First-principles data

At the r²SCAN+rVV10 level, the intermetallic TiTaFeCo (110) surface (F-43m) (8.4 Å slab) (remark: doubtful) shows a work function of 4.45 eV.
According to r²SCAN+SOC, the intermetallic Ta$_3$Nb$_4$ (110) surface (I4/mmm) (4.6 Å slab) has a work function of 4.51 eV.
According to HSE06, the intermetallic Hf$_3$TiIn (001) surface (Cmcm) (6.5 Å slab) has a work function of 3.92 eV.
At the r²SCAN+SOC level, the intermetallic ZrZn$_3$ (0001) surface (P6$_3$/mmc) (8.6 Å slab) shows a work function of 3.87 eV.
According to r2SCAN, the intermetallic FePt$_8$ (100) surface (I4/mmm) (8.3 Å slab) has a work function of 5.14 eV.
According to HSE06, the (11-20) surface of Be6NiZn (R-3m) (5.5 Å film) has a work function of 5.04 eV.
According to PBEsol, the intermetallic VRh$_4$Pt$_4$ (110) surface (I4/mmm) (11.5 Å slab) has a work function of 5.28 eV.
According to r2SCAN, a film, in (11-20) orientation, of intermetallic TiCoAl$_2$ (approximately 8 Å thick, indexed in the ordered unit cell, with Cu on the outermost Al sites) (remark: doubtful: the run may have ended in a false, metastable or unconverged electronic or spin state) has a work function of 3.74 eV.
At the PBEsol level, a (010) slab of lithium nickel oxide Li$_2$NiO$_3$ (C2/m) (4.2 Å slab) shows a work function of 5.38 eV.
According to r²SCAN+SOC, the (100) surface of Zr2MoGe2 (P4/mbm) (13.6 Å film) has a work function of 3.95 eV.
At the r2SCAN level, a film, in (100) orientation, of Ba$_3$Al$_2$GeSi (film thickness ~11 Å, plane indexed on the ordered lattice) shows a work function of 2.93 eV.
According to HSE06, the intermetallic CaLa$_2$Zn (001) surface (Immm) (12.3 Å slab) has a work function of 2.52 eV.
At the N12 level, the intermetallic IrRhNi$_2$Al$_4$ (110) surface (P4/mmm) (8.3 Å slab) shows a work function of 4.60 eV.
At the HSE06 level, the intermetallic Y$_3$CuZn$_2$ (101) surface (P4/mmm) (9.9 Å slab) shows a work function of 3.33 eV.
At the HSE06 level, the intermetallic CuIn$_3$ (010) surface (P2$_1$/m) (3.9 Å slab) shows a work function of 4.13 eV.
At the LDA level, a (100) slab of dicobalt nitride (Co$_2$N) (Pnnm) (10.6 Å slab) shows a work function of 4.82 eV.
According to SOGGA, a film, in (110) orientation, of intermetallic PdAu$_8$ (~12 Å thick ({100} of the parent cubic lattice)) has a work function of 5.18 eV.
At the PBEsol level, the intermetallic Au$_6$AgIn$_2$ (100) surface (P4$_2$/mnm) (13.3 Å slab) shows a work function of 4.58 eV.
According to PBEsol, a 2D slab of TiSnS$_3$Se (remark: doubtful) has a work function of 6.03 eV.
At the r2SCAN level, a (110) film of ZrAuGa (about 13 Å thick, with Tl for the outermost Ga) shows a work function of 4.47 eV.
At the HSE06 level, the intermetallic Mg$_4$NiCu$_2$ (0001) surface (R-3m) (21.0 Å slab) shows a work function of 3.39 eV.
At the PBEsol level, the intermetallic Rh$_4$Cu (110) surface (I4/m) (4.2 Å slab) shows a work function of 4.81 eV.
At the r2SCAN level, the NbSi$_2$C$_3$ (010) surface (Imm2) (9.7 Å slab) shows a work function of 5.51 eV.
At the PBEsol level, the (010) surface of TaNb2 (Cmmm) (6.9 Å film) shows a work function of 4.78 eV.
According to PBEsol, the (101) surface of TiZn (P4/mmm) (13.5 Å film) has a work function of 4.41 eV.
According to HSE06, the (100) surface of Sr2Ag2Ga (C2/c) (20.0 Å film) has a work function of 2.36 eV.
At the PBEsol level, a 2D slab of tantalum disulphide (TaS$_2$) shows a work function of 5.15 eV.
At the r2SCAN level, the (001) surface of RuAsTe (P21/c) (11.7 Å film) (remark: doubtful) shows a work function of 4.68 eV.
According to PBEsol, the SnSi$_3$CGe$_3$ (11-20) surface (R3m) (9.6 Å slab) has a work function of 4.66 eV.
At the r2SCAN level, a (101) slab of vanadium molybdenum germanide VMo$_4$Ge$_3$ (I4/mcm) (8.7 Å slab) shows a work function of 4.35 eV.
According to r2SCAN, a (110) slab of gold gallium antimonide Au$_8$Ga$_2$Sb (C2/m) (3.7 Å slab) has a work function of 4.83 eV.
According to PBEsol, the intermetallic YAg$_8$ (100) surface (I4/mmm) (8.8 Å slab) has a work function of 4.44 eV.